compound & symmetry & system & functional & work function Φ [eV] \\
\hline
rhombohedral Mo$_{2}$WC$_{2}$O$_{2}$ (11$\bar{2}$0) surface & R$\bar{3}$m & - & DFT (r2SCAN) & 4.69 \\
Ag3Au6Zn & P21/m & (311) surface & DFT (r2SCAN) & 4.84 \\
hexagonal Ga$_{2}$Rh$_{3}$Ca (21$\bar{3}$0) surface & P6/mmm & - & DFT (r2SCAN) & 3.67 \\
CaLaSi2 & Pmmn & (001) surface & DFT (r2SCAN) & 1.93 \\
hexagonal Zr$_{4}$HgN$_{3}$ (0001) surface & P6$_{3}$/mmc & - & DFT-PBEsol & 4.03 \\
orthorhombic AlOsSb (110) surface & Cmce & - & r2SCAN+rVV10 & 4.57 \\
BaPtBi & P-6m2 & (0001) surface & DFT (r2SCAN) & 1.76 \\
trigonal CuPd$_{2}$ (0001) surface & P$\bar{3}$m1 & - & DFT (r2SCAN) & 5.20 \\
cubic AlBeNi$_{2}$ (110) surface & Fm$\bar{3}$m & without spin polarization & DFT (r2SCAN) & 4.96 \\
orthorhombic Sn$_{2}$PtBa (010) surface & Cmcm & - & DFT (r2SCAN) & 1.99 \\
rhombohedral Pd$_{20}$Te$_{7}$ (11$\bar{2}$3) surface & R$\bar{3}$ & - & DFT (r2SCAN) & 4.74 \\
tetragonal RhNi$_{2}$Ti (111) surface & P4/mmm & - & DFT (r2SCAN) & 4.85 \\